DFT results

CuGaPdRu in Pmmm, orthorhombic was studied in DFT-PBEsol, where its atomic volume equals 13.2 Å³ per atom.
Within HSE06+D3(BJ), β-selenium dioxide (-0.8% biaxial strain parallel to (001)) is found to have a calculated VBM–CBM gap of 5.38 eV.